Within revTPSS, PbRuPAs (space group P3m1, #156) is found to have a density of states within about 0.2 eV of the Fermi level of 0.543 states/eV per atom and a mean Fermi velocity of 5.262 10⁵ m/s.